Computed values

bare TiN(100) slab, reaction [C4H9S]* + SiH3(NSi2H6) → NSi2H6* + [C4H9S]SiH3 at a full inhibitor layer of butanethiol (bound by BuSH → C4H9S* + ½ H2; 5.6 per nm²), 1.78 nm² periodic slab, gas held at 10 Pa / transition-state theory on rev-vdW-DF2//r2SCAN+rVV10 (remark: not checked against measurements; from a constrained structure, not a true saddle; the final products' energy is unknown; the reference layer relaxed to a lower form; with estimated vibrations) / log10(net TOF / s⁻¹) at 150 °C, without competing reactions: -56.5 / log10(net TOF / s⁻¹) at 250 °C, without competing reactions: -46.4 / log10(net TOF / s⁻¹) at 350 °C, without competing reactions: -39.5
amine-functionalized monoclinic HfO2(001) bearing 3.8 bridging NH2 and 3.8 bridging OH groups per square nanometer, reaction O-H* + Ru(EtCp)2 → O-Ru(EtCp)* + EtCpH (Ru(EtCp)2 = bis(ethylcyclopentadienyl)ruthenium), 1.06 nm² periodic slab, gas held at 10 Pa / transition-state theory on optB88-vdW//r2SCAN+rVV10 (remark: r2SCAN+rVV10 missed its lab check on sticking probabilities; a higher saddle may lie on the way; crowded by its periodic images; the slab has a lower form) / log10(net TOF / s⁻¹) at 150 °C, without competing reactions: -13.8 / log10(net TOF / s⁻¹) at 250 °C, without competing reactions: -11.3 / log10(net TOF / s⁻¹) at 350 °C, without competing reactions: -9.6 / log10(net TOF / s⁻¹) at 450 °C, without competing reactions: -8.4
bare Ru(0001), reaction CoCp2 → C10H9Co* + H* (by C-H scission; CoCp2 = bis(cyclopentadienyl)cobalt) at a full inhibitor layer of aniline (bound by aniline → C6H6N* + ½ H2; 1.9 per nm²), less one molecule per cell,, 1.57 nm² cell, gas at 10 Pa / transition-state theory on rev-vdW-DF2//r2SCAN+rVV10 (remark: not checked against measurements; assumes that the H is carried off; with estimated vibrations) / log10(net TOF / s⁻¹) at 150 °C, without competing reactions: 4.3 / log10(net TOF / s⁻¹) at 250 °C, without competing reactions: 4.2 / log10(net TOF / s⁻¹) at 350 °C, without competing reactions: 4.2
amorphous SiO2 surface with an OH density of 4.1 nm⁻², reaction O-H* + MoCl5 → O-MoCl4* + HCl at a full inhibitor layer of benzoic acid (bound by PhCOOH + OH* → C7H5O2* + H2O; 3.4 per nm²), 1.45 nm² periodic slab, gas held at 10 Pa / transition-state theory on rev-vdW-DF2//r2SCAN+rVV10 (remark: not checked against measurements; a higher saddle may lie on the way; one patch of a glass that a learned potential made; the slab has a lower form; with estimated vibrations) / log10(net TOF / s⁻¹) at 250 °C, without competing reactions: -24.4 / log10(net TOF / s⁻¹) at 400 °C, without competing reactions: -19.1 / log10(net TOF / s⁻¹) at 550 °C, without competing reactions: -15.7
amorphous TiO2 surface with an OH density of 4.1 nm⁻², reaction O-H* + Mo(C6H6)2 → O-Mo(C6H6)(C6H6·H)*, 1.46 nm² periodic slab, gas held at 10 Pa / transition-state theory on optB88-vdW//r2SCAN+rVV10 (remark: r2SCAN+rVV10 missed its lab check on sticking probabilities; a lower path may exist; a structure isn't fully relaxed; an electron probably moves on adsorption; one patch of a glass that a learned potential made; the adsorbed molecule is an ion; the path was followed in a higher electronic state; the product can fall back, so it assumes a further step that takes 1 s; with estimated vibrations) / log10(net TOF / s⁻¹) at 150 °C, without competing reactions: -5.5 / log10(net TOF / s⁻¹) at 250 °C, without competing reactions: -2.3 / log10(net TOF / s⁻¹) at 350 °C, without competing reactions: -2.8 / log10(net TOF / s⁻¹) at 450 °C, without competing reactions: -4.1
Cu(111) (clean surface), reaction [C6H6N]* + Si2Cl6 → Cl* + [C6H6N]Si(SiCl3)Cl2 at a full inhibitor layer of aniline (bound by aniline → C6H6N* + ½ H2; 5.4 per nm²), less one molecule per cell,, 1.48 nm² periodic slab, gas held at 10 Pa / transition-state theory on r2SCAN+rVV10 (remark: not checked against measurements; a higher saddle may lie on the way; a lower path may exist; from a constrained structure, not a true saddle; the separated products may be too high; the top may be a constrained point on the way into the layer; with estimated vibrations) / log10(net TOF / s⁻¹) at 250 °C, without competing reactions: -22.8 / log10(net TOF / s⁻¹) at 400 °C, without competing reactions: -17.8 / log10(net TOF / s⁻¹) at 550 °C, without competing reactions: -14.5
bare Mo(110), reaction [C6H5N]H* + Si(NCO)4 → [C6H5N]Si(NCO)3* + HNCO at a full inhibitor layer of aniline (bound by aniline → C6H6N* + ½ H2; 2.6 per nm²), 1.54 nm² cell, gas at 10 Pa / transition-state theory on optB88-vdW//r2SCAN+rVV10 (remark: not checked against measurements; a higher saddle may lie on the way; no saddle was found; the products lie above the transition state; with estimated vibrations) / log10(net TOF / s⁻¹) at 150 °C, without competing reactions: -6.9 / log10(net TOF / s⁻¹) at 250 °C, without competing reactions: -6.8 / log10(net TOF / s⁻¹) at 350 °C, without competing reactions: -6.7
W(110) (clean surface), reaction [C2H5O]* + MoF6 → F* + [C2H5O]MoF5 at a full inhibitor layer of ethanol (bound by EtOH → C2H5O* + ½ H2; 6.7 per nm²), 1.48 nm² periodic slab, gas held at 10 Pa / transition-state theory on r2SCAN+rVV10 (remark: not checked against measurements; from a constrained structure, not a true saddle; the adsorbed precursor is ionized, so this holds only at about one per cell; the top may be a constrained point on the way into the layer; with estimated vibrations) / log10(net TOF / s⁻¹) at 250 °C, without competing reactions: 0.1 / log10(net TOF / s⁻¹) at 400 °C, without competing reactions: 2.8 / log10(net TOF / s⁻¹) at 550 °C, without competing reactions: 3.7
bare TiC(100) slab, reaction Ru(EtCp)2 → C14H17Ru* + H* (by C-H scission; Ru(EtCp)2 = bis(ethylcyclopentadienyl)ruthenium) at a full inhibitor layer of butanethiol (bound by BuSH → C4H9S* + H*; 2.5 per nm²), less one molecule per cell,, 1.21 nm² periodic slab, gas held at 10 Pa / transition-state theory on rev-vdW-DF2//r2SCAN+rVV10 (remark: not checked against measurements; an unconfirmed saddle; the product can fall back, so it assumes a further step that takes 1 s; with estimated vibrations) / log10(net TOF / s⁻¹) at 150 °C, without competing reactions: -14.9 / log10(net TOF / s⁻¹) at 250 °C, without competing reactions: -14.7 / log10(net TOF / s⁻¹) at 350 °C, without competing reactions: -14.6
Co(0001) (clean surface), reaction Ru(EtCp)(dmpd) → C14H19Ru* + H* (by C-H scission; Ru(EtCp)(dmpd) = (2,4-dimethylpentadienyl)(ethylcyclopentadienyl)ruthenium), 0.84 nm² periodic slab, gas held at 10 Pa / transition-state theory on rev-vdW-DF2//r2SCAN+rVV10 (remark: this method missed its lab check on sticking probabilities; a lower, reacted state exists; assumes that the H is carried off; crowded by its periodic images; the saddle may be that of another motion) / log10(net TOF / s⁻¹) at 150 °C, without competing reactions: 3.9 / log10(net TOF / s⁻¹) at 250 °C, without competing reactions: 3.3 / log10(net TOF / s⁻¹) at 350 °C, without competing reactions: 2.7 / log10(net TOF / s⁻¹) at 450 °C, without competing reactions: 2.2
bare Si0.5Ge0.5(100), with buckled dimers (p(2×2)), reaction SiCl4 → SiCl3* + Cl*, 1.22 nm² cell, gas at 10 Pa / transition-state theory on rev-vdW-DF2//r2SCAN+rVV10 (remark: this method missed its lab check on sticking probabilities; a lower path may exist; one random arrangement of the alloy; the product may have a lower form; the saddle covers only part of the step) / log10(net TOF / s⁻¹) at 250 °C, without competing reactions: -0.1 / log10(net TOF / s⁻¹) at 350 °C, without competing reactions: 0.0 / log10(net TOF / s⁻¹) at 450 °C, without competing reactions: -0.4
amorphous MoO3 surface bearing 4.1 OH groups per square nanometer, a model of the native oxide on Mo metal, reaction O-H* + Ru(tmm)(CO)3 → O-Ru(CO)3(tmm·H)* (Ru(tmm)(CO)3 = tricarbonyl(trimethylenemethane)ruthenium) at a full inhibitor layer of ethanol (bound by EtOH + OH* → C2H5O* + H2O; 3.4 per nm²), 1.46 nm² periodic slab, gas held at 10 Pa / transition-state theory on rev-vdW-DF2//r2SCAN+rVV10 (remark: not checked against measurements; from a constrained structure, not a true saddle; one patch of a glass that a learned potential made; the product can fall back, so it assumes a further step that takes 1 s; with estimated vibrations) / log10(net TOF / s⁻¹) at 150 °C, without competing reactions: -4.2 / log10(net TOF / s⁻¹) at 250 °C, without competing reactions: -6.0 / log10(net TOF / s⁻¹) at 350 °C, without competing reactions: -7.1
amorphous Al2O3 with 7.2 OH per nm², reaction O-H* + ZnEt2 → O-ZnEt* + C2H6 (ZnEt2 = diethylzinc) at a full inhibitor layer of (dimethylamino)trimethylsilane (bound by SiMe3(NMe2) + H* → SiC3H9* + C2H7N; 2.7 per nm²), less one molecule per cell,, 1.11 nm² cell, gas at 10 Pa / transition-state theory on rev-vdW-DF2//r2SCAN+rVV10 (remark: not checked against measurements; one patch of a glass that a learned potential made; the slab has a lower form; with estimated vibrations) / log10(net TOF / s⁻¹) at 150 °C, without competing reactions: 4.3 / log10(net TOF / s⁻¹) at 250 °C, without competing reactions: 3.9 / log10(net TOF / s⁻¹) at 350 °C, without competing reactions: 3.2
amorphous InGaZnO4 surface with an OH density of 6.9 nm⁻², reaction Ru(tmm)(CO)3 → Ru(tmm)(CO)2* + CO (Ru(tmm)(CO)3 = tricarbonyl(trimethylenemethane)ruthenium) at a full inhibitor layer of aniline (bound by aniline + OH* → C6H6N* + H2O; 4.3 per nm²), less one molecule per cell,, 1.16 nm² periodic slab, gas held at 10 Pa / transition-state theory on r2SCAN+rVV10 (remark: not checked against measurements; a higher saddle may lie on the way; one patch of a glass that a learned potential made; the slab has a lower form; with estimated vibrations) / log10(net TOF / s⁻¹) at 150 °C, without competing reactions: -29.6 / log10(net TOF / s⁻¹) at 250 °C, without competing reactions: -24.1 / log10(net TOF / s⁻¹) at 350 °C, without competing reactions: -20.3
NH2/H-terminated Si(100)-(2×1) (one of each per dimer, all NH2 on the same side of the dimer row), reaction N-H* + Hf(MeCp)2Me(OMe) → N-Hf(MeCp)2(OMe)* + CH4 (Hf(MeCp)2Me(OMe) = methoxo(methyl)bis(methylcyclopentadienyl)hafnium), 1.18 nm² periodic slab, gas held at 10 Pa / transition-state theory on HSE06-D3(BJ)//r2SCAN+rVV10 (remark: r2SCAN+rVV10 missed its lab check on sticking probabilities; crowded by its periodic images) / log10(net TOF / s⁻¹) at 150 °C, without competing reactions: -6.5 / log10(net TOF / s⁻¹) at 250 °C, without competing reactions: -6.1 / log10(net TOF / s⁻¹) at 350 °C, without competing reactions: -5.7 / log10(net TOF / s⁻¹) at 450 °C, without competing reactions: -5.5
Pt(111) (clean surface), reaction C4H9S* → C4H8 + SH* at a full inhibitor layer of butanethiol (bound by BuSH → C4H9S* + ½ H2; 5.4 per nm²), cell footprint 1.67 nm² / transition-state theory on r2SCAN+rVV10 (remark: this method missed its lab check on layers' densities and losses; a higher saddle may lie on the way; the loss may only thin the layer; the reference surface relaxed to a lower form; with estimated vibrations) / log10(net TOF / s⁻¹) at 150 °C, without competing reactions: -6.7 / log10(net TOF / s⁻¹) at 250 °C, without competing reactions: -3.0 / log10(net TOF / s⁻¹) at 350 °C, without competing reactions: -0.4 / log10(net TOF / s⁻¹) at 450 °C, without competing reactions: 1.4
bare cubic TaN(100), distorted, reaction Ta(NMe2)5 → Ta(NMe2)4* + NMe2* (Ta(NMe2)5 = pentakis(dimethylamido)tantalum) at a full inhibitor layer of bis(dimethylamino)dimethylsilane (bound by SiMe2(NMe2)2 → SiC4H12N* + C2H6N*; 1.3 per nm²), less one molecule per cell,, 1.54 nm² cell, gas at 10 Pa / transition-state theory on rev-vdW-DF2//r2SCAN+rVV10 (remark: not checked against measurements; from a constrained structure, not a true saddle; its electronic state is in doubt; the ideal slab's distortion is peculiar to this cell; the product can fall back, so it assumes a further step that takes 1 s; with estimated vibrations) / log10(net TOF / s⁻¹) at 150 °C, without competing reactions: -1.1 / log10(net TOF / s⁻¹) at 250 °C, without competing reactions: -4.2 / log10(net TOF / s⁻¹) at 350 °C, without competing reactions: -6.3
wurtzite CoO(0001) with 5.7 bridging OH per nm² (a model of cobalt's native oxide), reaction Ru(tmm)(CO)3 → C7H5O3Ru* + H* (by C-H scission, and then H2O leaves to the gas; Ru(tmm)(CO)3 = tricarbonyl(trimethylenemethane)ruthenium) at a full inhibitor layer of 3-hexyne (bound by hexyne + H* → C6H11*; 2.8 per nm²), less one molecule per cell,, 1.40 nm² cell, gas at 10 Pa / transition-state theory on optB88-vdW//r2SCAN+rVV10 (remark: not checked against measurements; from a constrained structure, not a true saddle; the highest top is that of the by-product's leaving; the true top may be higher; this method nearly closes the oxide's gap; with estimated vibrations) / log10(net TOF / s⁻¹) at 150 °C, without competing reactions: -13.1 / log10(net TOF / s⁻¹) at 250 °C, without competing reactions: -10.8 / log10(net TOF / s⁻¹) at 350 °C, without competing reactions: -9.1
amorphous Si3N4 with 4.3 NH2 and 4.3 NH per nm², reaction N-H* + Hf(NMe2)4 → N-Hf(NMe2)3* + HNMe2 (Hf(NMe2)4 = tetrakis(dimethylamido)hafnium) at a full inhibitor layer of (3-aminopropyl)triethoxysilane (bound by APTES → SiC9H22NO3* + H*; 1.7 per nm²), less one molecule per cell,, 1.16 nm² cell, gas at 10 Pa / transition-state theory on ωB97M-V//r2SCAN+rVV10 (remark: not checked against measurements; its edge-sharing tetrahedra may be unusually reactive; one patch of a glass that a learned potential made; the slab has a lower form; with estimated vibrations) / log10(net TOF / s⁻¹) at 150 °C, without competing reactions: 1.9 / log10(net TOF / s⁻¹) at 250 °C, without competing reactions: 0.0 / log10(net TOF / s⁻¹) at 350 °C, without competing reactions: -1.3
model native oxide of Cu: Cu2O(100), bridging OH coverage 5.6 per nm², reaction Si(nPr)(OMe)3 → Si(nPr)(OMe)2* + OMe* (with one of the surface's OH pulled off it and onto the Si in the product's settled form, so that the unit has no bond to the surface; Si(nPr)(OMe)3 = trimethoxy(propyl)silane), 1.43 nm² periodic slab, gas held at 10 Pa / transition-state theory on rev-vdW-DF2//r2SCAN+rVV10 (remark: this method missed its lab check on sticking probabilities; a lower path may exist; a product has no bond to the surface, and might desorb; the product can fall back, so it assumes a further step that takes 1 s; with estimated vibrations) / log10(net TOF / s⁻¹) at 150 °C, without competing reactions: -8.4 / log10(net TOF / s⁻¹) at 250 °C, without competing reactions: -8.2 / log10(net TOF / s⁻¹) at 350 °C, without competing reactions: -9.6 / log10(net TOF / s⁻¹) at 450 °C, without competing reactions: -10.7